Formula; Case; Theory; Remark; Result
O interstitial in amorphous InGaZnO4; at a site where it rests at charge 0 as a peroxide ion, with O bonded to Ga at 2.00 Å, Zn at 2.28 Å, and O bonded to Ga at 1.93 Å, Zn at 2.14 Å, In at 2.43 Å, Fermi level at the conduction band minimum, against ½O2; HISS; "a learned potential made the glass; not checked against measurements, and a related check on crystals missed; one site in one model; includes a lasting rearrangement of the glass"; formation energy at charge -2 -1.77 eV
NH2NH(ads) on Br-precovered Mo(110) with an Br areal density of 3.6 × 10^14 cm⁻²; 1.12 nm² cell; RPBE//rev-vdW-DF2; the same calculation in rev-vdW-DF2 missed its lab check on clean surfaces; "formation energy relative to NH3(g) and H2(g) 0.83 eV; shift in adsorption energy vs. the clean surface (positive if weaker) 0.27 eV"
NH2N adsorbed on Ru(0001); -; r2SCAN+rVV10//rev-vdW-DF2; the same calculation in rev-vdW-DF2 missed its lab check; formation energy relative to NH3(g) and H2(g) 0.51 eV
cyclo[C(CHCH)CHCHCHCH](ads) on Rh(111); -; r2SCAN+rVV10//rev-vdW-DF2; "the same calculation in rev-vdW-DF2 missed its lab check; the slab's lower magnetic state isn't used"; formation energy relative to CH4(g) and H2(g) 6.14 eV